Calculated properties

crystal & symmetry & case & theory & remark & result \\
\hline
LaFeSn3 & I4mm & (100) surface, 4.7 Å film & PBEsol & - & average nearest-neighbor distance 2.719 Å; film thickness measured between the outermost atomic centers 3.058 Å; minimum interatomic distance 2.557 Å \\
HfO2(100) surface & No. 137 & d_slab = 8.9 Å & r2SCAN & doubtful: the cell's symmetry or starting geometry may have kept it from a lower structure & average nearest-neighbor distance 2.043 Å; film thickness measured between the outermost atomic centers 7.258 Å; minimum interatomic distance 1.993 Å \\
MgLaPt(100) surface & No. 129 & d_slab = 6.3 Å & r2SCAN & - & average nearest-neighbor distance 2.842 Å; film thickness measured between the outermost atomic centers 4.803 Å; minimum interatomic distance 2.734 Å \\
BaCF(010) surface & No. 12 & d_slab = 4.3 Å & HSE06 & - & average nearest-neighbor distance 2.065 Å; film thickness measured between the outermost atomic centers 2.131 Å; minimum interatomic distance 1.252 Å \\
Mn3ReO6(010) surface & No. 14 & d_slab = 10.5 Å & r2SCAN & not the ground state; doubtful & average nearest-neighbor distance 1.922 Å; film thickness measured between the outermost atomic centers 11.46 Å; minimum interatomic distance 1.690 Å \\
Mg4La2AuAg(110) surface & No. 38 & d_slab = 8.0 Å & r2SCAN & - & average nearest-neighbor distance 2.840 Å; film thickness measured between the outermost atomic centers 7.304 Å; minimum interatomic distance 2.698 Å \\
SbSeCl & No. 156 & 2D sheet, 2-layer & r2SCAN+D3(BJ) & - & average nearest-neighbor distance 2.803 Å; thickness between the outermost atoms 9.438 Å; mean layer spacing 6.190 Å \\
Ag3SeF2(010) surface & No. 71 & d_slab = 5.2 Å & r2SCAN & - & average nearest-neighbor distance 2.436 Å; film thickness measured between the outermost atomic centers 3.655 Å; minimum interatomic distance 2.367 Å \\
PrCd2 & - & film, in (10-10) orientation,, t ≈ 9 Å, outermost Cd atoms replaced with Pb & PBEsol & - & average nearest-neighbor distance 3.012 Å; thickness between the outermost atoms 7.543 Å; substituent–host NN distance in the slab 3.076 Å \\
Hf2NiSi2 & P4/mbm & (100) surface, 9.2 Å film & r2SCAN & - & average nearest-neighbor distance 2.487 Å; film thickness measured between the outermost atomic centers 8.315 Å; minimum interatomic distance 2.286 Å \\
GdVO3(001) surface & No. 62 & d_slab = 7.9 Å & PBEsol & not the ground state & average nearest-neighbor distance 2.005 Å; film thickness measured between the outermost atomic centers 6.934 Å; minimum interatomic distance 1.892 Å \\
GaSF & Pnnm & sheet, 2 layers & HSE06+D3 & - & average nearest-neighbor distance 1.938 Å; thickness between the outermost atoms 10.18 Å; mean layer spacing 5.892 Å \\